Computed values

Calculations on a neutral C antisite on the N site (site 2 of 6) in Hf6ZrCN6 (space group #160) (56-atom simulation cell, with respect to the elemental phases) with DFT-PBEsol yield a ΔE_f of 1.33 eV.
With DFT-r2SCAN, we obtain for Ta3NbW2Ru2 (space group #25) a N(E) within ~0.4 eV of E_F of 0.488 states/eV per atom.
With OFR2, we obtain for neutral interstitial Zr in Zr4AlC3 (space group #194) (48 atoms per supercell) a N(E) within ~0.4 eV of E_F of 0.250 states/eV per atom.
With r²SCAN+rVV10, we obtain for TiTa2Ru5Al2 (space group P4/mmm) a N(E) within ~0.4 eV of E_F of 0.367 states/eV per atom.